Simulation summary

Crystal & Space group & Method & Debye sound velocity [km s⁻¹] & Highest acoustic velocity v_max over all propagation directions [km s⁻¹] & min. single-crystal sound speed (all directions) [km s⁻¹] & Polycrystalline acoustic impedance [MRayl] & Minimum lattice thermal conductivity at 300 K (Cahill model) [W/m-K] \\
\hline
Cs1 Li1 Te2 Zn1 & I4̄m2 & r2SCAN+rVV10 & 1.99 & 3.29 & 1.59 & 15.2 & 0.37 \\
Bi2 O5 Ti1 & Cmc2₁ & r2SCAN & 2.51 & 4.17 & 1.86 & 25.9 & 0.69 \\